Computed values

According to r2SCAN on HSE06 geometries, the N(i)–Sc(Al) center in 2H-aluminum nitride (net charge +2, electron spin 1/2, roughly Cs local symmetry) has a net spin on all the Al atoms of 0.07 electrons, a net spin on all the N atoms of 0.91 electrons and a net spin on all the Sc atoms of 0.02 electrons.
At the r2SCAN on HSE06 geometries level, the Cu(i)–La(Al) center in alpha-alumina (R-3c) (net charge +3, spin quantum number 1, approx. C1 local symmetry) shows a net spin on all the Al atoms of -0.01 electrons, a net spin on all the Cu atoms of 0.94 electrons, a net spin on all the La atoms of 0.01 electrons and a net spin on all the O atoms of 1.06 electrons.